Calculated properties

Task: estimate the PBEsol ΔSCF on r2SCAN+rVV10 geometries result for a surface Ti atom (bonded to 3 O, and to O of the adsorbate; 0.6 Å above the adsorbate-free surface's top heavy atom) beside reacted O3 (split into O (on Ti) and O2 (on Ti)) on O-terminated TiN(111) (1 ML of O on the sites of the next N layer, with H on one third of the O atoms) (coverage = 1.08/nm2) (remark: its lab check passed, but had no case like this; an idealized termination; its calibration, in a metal, may not carry over; other products may be lower).
Answer: core-level Ti 2p3/2 binding energy (from the Fermi level, calibrated to one measured line) 455.97 eV